Computed values

A Sc_Si center in 3C-silicon carbide (F-43m) (charge -1) was studied in HSE06 (remark: from a small supercell, whose images affect the defect strongly), where its Sc self-force constant (same in all directions) equals 21.3 eV/Å².
A Sc_In center in bixbyite indium oxide (C2-symmetric In site, neutral) was studied in PBEsol, where its Sc self-force constant along the softest principal axis equals 12.3 eV/Å², its intermediate principal on-site spring constant k_mid of scandium equals 14.3 eV/Å² and its on-site spring constant k_max of scandium in the direction of greatest stiffness equals 14.9 eV/Å².
A Sc_Al center in alpha-alumina (R-3c) (neutral) was studied in PBEsol, where its Sc self-force constant along the softest principal axis equals 19.3 eV/Å², its intermediate principal on-site spring constant k_mid of scandium equals 25.4 eV/Å² and its on-site spring constant k_max of scandium in the direction of greatest stiffness equals 25.4 eV/Å².
A Sc_In center in ZB indium phosphide (neutral) was studied in PBEsol, where its Sc self-force constant (same in all directions) equals 9.3 eV/Å².